Calculated properties

Task: estimate the DFT (PBEsol) result for the (11-20) surface of TiTaZnC in R3m (4.6 Å film).
Answer: electron work function 3.69 eV

Task: estimate the DFT (PBEsol) result for the (010) facet of Cu2ZnSiS3Se in Cm, monoclinic (3.7 Å thick).
Answer: E_vac − E_VBM 5.65 eV

Task: estimate the r2SCAN meta-GGA result for a neutral Sr-site vacancy (site 2 of 2) in Sr3NbAl2O9 in P-3m1, trigonal (45-site supercell).
Answer: DOS within ~0.4 eV of E_F 0.441 states/eV per atom

Task: estimate the DFT (PBEsol) result for a neutral Ti vacancy in CsTiTe2 in C2/c (32-atom cell).
Answer: total spin magnetic moment of the cell 4 Bohr magnetons and largest local magnetic moment (spin contribution) 0.815 Bohr magnetons

Task: estimate the r2SCAN meta-GGA result for Mg2In5Bi in Pbam.
Answer: DOS within ~0.4 eV of E_F 0.416 states/eV per atom

Q: What does PET-OMAD-S+D3(BJ) (machine-learned potential) give for AsSBr in P21/m?
A: The incompressibility is 28 GPa.

Task: estimate the DFT (PBEsol) result for a neutral Sc-site vacancy (site 2 of 2) in ScAuOSe in P2_1, monoclinic (32-site supercell) (remark: doubtful).
Answer: total spin magnetic moment of the cell 0.330 Bohr magnetons and largest local magnetic moment (spin contribution) 0.071 Bohr magnetons

Task: estimate the MS2 result for the (11-20) facet of InCuGa2O4 in P-6m2, hexagonal (4.5 Å thick) (remark: doubtful: it includes the strain energy of another functional's geometry).
Answer: surface energy γ 1.39 J m⁻²